crystal	space group	system	functional	remark	result
Mg6GaSb	Pmm2	Sn substituting for Sb, 1 in 4	r2SCAN+D3(BJ)	-	D(E) averaged from about 0.4 eV below to about 0.4 eV above EF 0.412 states/eV per atom
trigonal ordered In0.5Ga0.25Al0.25Sb	P3m1	substitutional lead impurity at the indium site (Pb_In) (site 2 of 2), sublattice concentration 1/8	DFT-PBE	doubtful	substitution energy E_sub 0.82 eV
t-hafnia	-	(100) facet, 9.0 Å thick film	HSE06@PBE	-	IP 6.22 eV
InSb3Se4Te2	-	sheet	DFT-PBEsol	doubtful	electron affinity 4.87 eV